With r²SCAN, we obtain for PuGeF7 (space group P21, no. 4) a net spin moment of 0.56 μ_B/atom.
With r²SCAN, we obtain for ScRhPt6 (space group P4/mmm, no. 123) a net spin moment of 0.29 μ_B/atom.
With r²SCAN, we obtain for HfMnSi2 (space group Pbam, no. 55) a net spin moment of 0.00 μ_B/atom.
Calculations on Li4SrYb2P4 (space group Immm, no. 71) with r²SCAN yield a net spin moment of 0.03 μ_B/atom.